Simulation summary

α-cristobalite SiO2(101) with a single-silanol surface concentration of 4.9 × 10¹⁴ cm⁻², reaction O-W(NtBu)2(NMe2)* + H → O-W(NtBu)2* + HNMe2 (ligand's removal by a hydrogen atom; following O-H* + W(NtBu)2(NMe2)2 → O-W(NtBu)2(NMe2)* + HNMe2; the grafted W is bonded to one O of the surface), 1.63 nm² supercell; r2SCAN+rVV10 (remark: not checked against measurements; the surface has already gained unpaired spins); adsorption energy before reaction (negative if bound): -0.97 eV